Simulation summary

Compound & Theory & Remark & Thermodynamically stable charge state with the Fermi level at mid-gap [e] & Stable charge state, max. [e] & Stable charge state, min. [e] \\
\hline
Ga_ad on free-standing ML 2H-MoTe$_2$ & HSE06 & a charge is only barely stable & 1 & 1 & -1 \\